Computed values

r²SCAN+rVV10//rev-vdW-DF2 run on the reaction SiFCH3* → SiCH3* + F* on Si-terminated C49-TiSi2(021) (axes a < c < b) (remark: the same calculation in rev-vdW-DF2 missed its lab check) finished: activation energy from the adsorbed reactant = 0.73 eV
PBEsol run on β-Si3N4(0001) covered with NH2 (6.0 nm⁻²) and NH (6.0 nm⁻²), band of the antisymmetric deformation of CH3 bonded to N (8 modes per cell) at the reacting site before the step N-Hf(NH2)(NMe2)2* + NH3 → N-Hf(NH2)2(NMe2)* + HNMe2 (earlier: Hf(NMe2)4 binds at N-H and loses NMe2 as HNMe2, then NH3 replaces the grafted group's NMe2 with NH2, releasing HNMe2), lateral cell size 1.5 nm² (remark: not checked against measurements; rough, from few k-points) finished: infrared intensity per cell, sum of the two in-plane polarizations = 46 km/mol
one-shot HSE06 on r²SCAN+rVV10 orbitals and geometries run on unsupported (101) thin film of I41/amd anatase TiO2 with a thickness of 6 metal-atom layers, 2×1 cell, bare, 1 La on Ti sites and 1 F on O sites per 39 Å² cell, dopants in the outermost cation layer (remark: the same calculation in r2SCAN+rVV10 missed its lab check) finished: energy of segregation from the slab's innermost layers (negative when energetically favourable) = -1.673 eV per La
r²SCAN+rVV10 run on α-cristobalite SiO2(101) surface with 4.9 single silanol groups/nm², reaction O-SiH(NMe2)2* + H2O → O-Si(NMe2)2(OH)* + H2 (co-reactant's ligand exchange; following O-H* + SiH(NMe2)3 → O-SiH(NMe2)2* + HNMe2; the grafted Si is bonded to one O of the surface), periodic cell with a 1.63 nm² cross section (remark: this method missed its lab check on barriers; a higher saddle may lie on the way) finished: transition-state energy above the adsorbed reactants = 1.60 eV, relative energy of the TS (separated reactants = 0) = 0.90 eV, reverse barrier from the adsorbed products = 1.65 eV
rev-vdW-DF2 run on AlH3 adsorbed on Al/Ru-terminated RuAl(110) (remark: this method missed its lab check) finished: adsorbate binding energy (negative = attractive) = -3.89 eV, E_f relative to Al(s) and H2(g) = -2.51 eV
G0W0@ωB97X-D3(BJ)//ωB97X-D3(BJ) run on gaseous SnH2(OMe2), name: (dimethyl ether)dihydridotin (remark: not checked against measurements) finished: electron binding energy of occupied level 8, numbered downward from the highest with degenerate levels taken together = 17.3 eV, electron binding energy of occupied level 9, numbered downward from the highest with degenerate levels taken together = 17.4 eV, electron binding energy of occupied level 10, numbered downward from the highest with degenerate levels taken together = 17.8 eV, electron binding energy of occupied level 11, numbered downward from the highest with degenerate levels taken together = 22.3 eV, electron binding energy of occupied level 12, numbered downward from the highest with degenerate levels taken together = 24.5 eV, electron binding energy of occupied level 13, numbered downward from the highest with degenerate levels taken together = 33.2 eV
HSE06 run on ferroelectric orthorhombic HfO2, lanthanum at the hafnium position, μ_tot(q = +2) = 3 μB, μ_tot(q = +1) = 2 μB (remark: the same atoms are lower as another defect; the spin is unsure; from an extrapolated curve; such values missed their lab check) finished: reorganization energy in charge state +2, from the optimized geometry of charge state +1 = 1.05 eV, Huang–Rhys factor in charge state +2, starting from the geometry of charge state +1 = 31
LDA run on LaLuO3 in its perovskite form, biaxially strained (111) film, ε = 0%, Pnma structure (remark: not checked against measurements) finished: ΔE_strain relative to the unstrained structure = 10.6 meV per formula unit, ½(σ_11 + σ_22) in the film plane (positive when tensile) = -1.5 GPa
PBEsol run on rock-salt-structured ZnO with Zn-site Be substitution (1 in 16 f.u.), monodomain R3m crystal, stress-free lattice, a ≤ b ≤ c in the pseudocubic frame, fixed-strain values at 0 K (remark: not checked against measurements; the gap is narrow, which makes responses unsure) finished: large-signal permittivity along c over ±1 MV/cm = 25.9, induced dipole moment per unit volume at 1 MV/cm along +c or −c, whichever is dielectrically stiffer = 2.19 μC/cm2, U_stored (1 MV/cm, E ∥ c, stiffer polarity) = 1.09 J/cm³, field-induced polarization at 1 MV/cm along c (softer field polarity) = 2.22 μC/cm2, electrostatic energy density stored under a field of 1 MV/cm applied in the softer sense of the c axis = 1.12 J/cm³
harmonic transition-state theory on RPBE//rev-vdW-DF2 run on MoF5(ads) → MoF4(ads) + F(ads) on Mo(110) at a C2H5 precoverage of 3.6 nm⁻², simulation cell of 1.12 nm² in the surface plane (remark: may be too fast, as any rise to the separated fragments isn't counted) finished: log10 of the probability of reaction per impinging gas molecule at 300 °C, provided the layer does not block it = 0.0
r²SCAN-D4/SMD//B3LYP-D4 with 12 explicit outer waters run on the aqueous equilibrium [Bi(C2H8NO)(OH)(H2O)5]³⁺ + C2H7NO ⇌ [Bi(C2H6NO)(C2H8NO)(H2O)4]³⁺ + 2 H2O, ligand, in any protonation state: ethanolamine (remark: the same calculation in ωB97M-V/SMD missed its lab check; the method's mean absolute error on like measurements is 2.9 log units) finished: log stability constant (log₁₀ K) at 25 °C = 6.1
HSE06 run on Si3N4/GaN structure with polar interfaces, N atom (bonded to 2 H at 1.01 Å and 1 Si at 1.70 Å; bonded to the added H; 1.6 Å into the amorphous Si3N4 from the interface at the N face (000-1) of GaN) at interstitial H (charge +1; 1.9 Å into the amorphous Si3N4 from the interface at the N face (000-1) of GaN) in a stack (remark: one small model of the interface) finished: IAO-derived net atomic charge q(N) in the ground state = -0.94 e
r²SCAN run on GaN, complex formed by boron at the gallium position and boron at the gallium position, charge +1, C1 symmetry, local vibrational mode: the 7th highest of 13 found about its light atoms, in a phonon gap (remark: further local modes may be missing) finished: fraction of the mode's kinetic energy on one N atom 1.60 Å from the defect B atom = 0.20, kinetic energy distribution (KED) fraction for the more strongly contributing of 2 N atoms located 1.65 Å from the defect B = 0.18, mode kinetic energy fraction on the defect B with the longer nearest-neighbor B–N distance = 0.16, fractional contribution to the mode's kinetic energy from the smaller contributor of 2 nitrogen atoms 1.65 Å from the defect's boron = 0.15, fraction of the mode's kinetic energy on one N atom 1.66 Å from the defect B atom = 0.14
r²SCAN run on β-SiC, carbon self-interstitial, 3C polytype, charge 0, D2d symmetry, local vibrational mode: the 2nd highest of 2, 2-fold degenerate (remark: the ground state's spin is unsure) finished: harmonic vibrational frequency shift on substituting ¹³C for the defect's ¹²C = -15.4 cm^-1
HSE06 on r²SCAN geometries run on non-crystalline In2O3, O atom (of a hydroxyl; neighbours In at 2.28 Å (which has 7 O), In at 2.35 Å (6 O), In at 2.58 Å (4 O); H at 0.967 Å; 0.97 Å from the defect) at interstitial H (charge -1; as a hydroxyl; nearest metals In at 2.6 Å, In at 2.7 Å, In at 2.7 Å, In at 2.9 Å and In at 2.9 Å) (remark: such values missed their lab check; a learned potential made the glass; metals trap two of the electrons, and in HSE06 such forms are almost never as stable as charge +1; includes a lasting rearrangement of the glass) finished: ¹⁷O quadrupolar coupling constant C_Q = -6.65 MHz, quadrupolar asymmetry parameter η_Q = 0.49
binary-encounter-Bethe (BEB) theory on G0W0 levels//ωB97X-D3(BJ) run on gaseous CuCl(SMe2), name: chloro(dimethyl sulfide)copper (remark: not checked against measurements) finished: electron-impact total ionization cross section (TICS) at 70 eV = 16.0 Å², electron-impact total ionization cross section (TICS) at 100 eV = 16.1 Å², electron-impact total ionization cross section (TICS) at 200 eV = 13.7 Å², electron-impact total ionization cross section (TICS) at 500 eV = 8.68 Å², electron-impact total ionization cross section (TICS) at 1000 eV = 5.46 Å²